At the r2SCAN meta-GGA level, Au₂BaSiS₃Se [P1] shows a lowest photon energy hν with α ≥ 10 μm⁻¹ of 2.944 eV, a reflectance (589 nm) of 22.03 %, a RI at 589 nm of 2.769, an imaginary refractive index (589 nm) of 0.020, a RI at 193 nm of 2.013 and an imaginary refractive index (193 nm) of 1.727.